First-principles data

Within ωB97X-D3(BJ), gaseous SiBrI3⁺ (doublet, rearranged, cation of: bromotriiodosilane) is found to have a Si-Br distance of 2.142 Å and a shortest Si-I distance of 2.340 Å.
Within ωB97X-D3(BJ), gaseous SiBr(OMe)3 (name: bromotrimethoxysilane) is found to have a Si-Br distance of 2.226 Å, a Si-O distance (center to ligand) of 1.616 Å, a Br-Si-O angle of 109 degrees and a O-Si-O angle of 110 degrees.
the transition state of the gas-phase silylation SiBr4 + Si2H6 → SiH3SiBr3 + SiH3Br (singlet path) was studied in ωB97X-D3(BJ), where its Si-Br distance (breaking bond) equals 2.47 Å, its Si-Br Mayer bond order (breaking bond) equals 0.70, its Si-Si distance (breaking bond) equals 2.50 Å, its Si-Si Mayer bond order (breaking bond) equals 0.53, its Si-Si distance (forming bond) equals 2.53 Å and its Si-Si Mayer bond order (forming bond) equals 0.57.
Within B3LYP-D4/C-PCM, the second transition state in the aqueous cleavage of the Si-Br bond of SiH(SiH3)2-Br (a cluster model of silicon after a halogen's etch) by acid hydrolysis with H3O⁺ (3 further explicit waters, etchant at 1 mol/L, associative path; at this point: Si-Br breaks and H transfer) is found to have a Si-Br distance (bond to the leaving group) of 3.045 Å and a magnitude of the imaginary frequency of 541 cm-1.
Within B3LYP-D4/C-PCM, the intermediate in the aqueous cleavage of the Si-Br bond of Si(SiH3)3-Br (a cluster model of silicon after a halogen's etch) by water (helped by H3PO4) (3 further explicit waters, etchant at 1 mol/L, associative path; at this point: adduct) is found to have a Si-Br distance (bond to the leaving group) of 2.796 Å, a Si-O distance (new bond) of 1.892 Å and an angle between the new bond and the bond to the leaving group of 177 degrees.
Within ωB97X-D3(BJ), the formation of SiBr₃ and HBr from SiBr₄ and a free H atom via gas-phase abstraction is found to have a Si-Br distance (reacting bond in the first reactant) of 2.18 Å, a Si-Br Mayer bond order (reacting bond in the first reactant) of 1.26 and a Hirshfeld charge on the Si in the first reactant of 0.25 e.
the reactant complex of the gas-phase ligand exchange MoO2Br2 + SiH3N(CH3)2 → MoO2(N(CH3)2)Br + SiH3Br (multiplicity = 1) was studied in ωB97X-D3(BJ), where its Si-Br distance (bond that the reaction forms) equals 3.21 Å and its Si-Br Mayer bond order (bond that the reaction forms) equals 0.07.
the gas-phase reaction between SiBr₄ and SiH₂ yielding the insertion product SiH₂BrSiBr₃ was studied in ωB97X-D3(BJ), where its Si-Br distance (reacting bond in the first reactant) equals 2.18 Å, its Si-Br Mayer bond order (reacting bond in the first reactant) equals 1.26 and its Hirshfeld charge on the Si in the first reactant equals 0.25 e.
gaseous SiBr(OMe) (name: bromo(methoxo)silicon) was studied in ωB97X-D3(BJ), where its Si-Br distance equals 2.284 Å, its Si-O distance equals 1.620 Å and its Br-Si-O angle equals 103 degrees.